AlGaIn3Sb5 (space group Pm, #6) by r²SCAN → mass density 5.330 g/cm³, average nearest-neighbor distance 2.725 Å, lattice constant a 7.829 Å, lattice parameter b 4.534 Å, lattice parameter c 18.62 Å, angle between the a and c axes of the conventional cell 98.05 °
chalcopyrite copper indium telluride, (110) surface, film thickness 6.6 Å by PBEsol → E_vac − E_VBM 4.84 eV
GaAl2As3 (space group Imm2), neutral Al interstitial, 30-atom cell by r2SCAN+D3(BJ) → computed highest occupied to lowest unoccupied eigenvalue gap 0.000 eV
AlInSe3 (space group R3c, #161), (11-20) surface, film thickness 13.3 Å by PBE (remark: doubtful: it includes the strain energy of another functional's geometry) → γ_surf 0.23 J m-2
ordered Hf0.5Zr0.5O2 (space group Pmmn, #59), (100) surface, film thickness 7.1 Å by HSE06@PBE → computed band-gap energy 5.43 eV
GaIn5Se6 (space group Cm, #8) by HSE06@PBE → computed lowest direct bandgap 1.047 eV
Al6AsP2Sb3 (space group Pmm2, #25), neutral Al vacancy (V(Al)) (site 6 of 6), 48-atom simulation cell, with respect to the elemental phases by PW91 (remark: doubtful: it includes the strain energy of another functional's geometry) → formation enthalpy 2.85 eV
Cd4Ca4As3PCl4 (space group P-6m2) by PBE → ΔEf -1.07 eV atom⁻¹
WTa (space group Cmmm) by PBEsol → ΔEf -0.06 eV atom⁻¹
1T-NiTe2 (space group P-3m1), (10-10) surface, 16.6 Å film by PBEsol (remark: doubtful) → density of states within about 0.2 eV of the Fermi energy 0.579 states/eV per atom
AlCdInO4 (space group Imma, #74), P on the O site (P(O)) (next to 1 Al, 1 Cd and 2 In), substitution level 1/16 by RPBE → computed max. energy gap near EF 0.391 eV, computed highest occupied to lowest unoccupied eigenvalue gap 0.000 eV
InGaS2 (space group P63mc), sheet, 1 layer by HSE06@PBE → computed lowest direct bandgap 2.958 eV
TaNbN2 (space group P-6m2), (11-20) surface, 8.9 Å film by optB88-vdW → density of states within about 0.2 eV of the Fermi energy 0.366 states/eV per atom
ordered Sn0.25Si0.25Ge0.5 (space group R3m, #160) by PET-OMAD-S (machine-learned potential) → mean atomic volume 24.7 Å3/atom
BiSb3SeTe5 (space group Cm, #8), two-dimensional (2D) nanosheet, number of layers: 1 by HSE06 → EA 4.19 eV
CaGa2Sb2 (space group R-3m, #166) by PBE → density of states within about 0.4 eV of the Fermi energy 0.088 states/eV per atom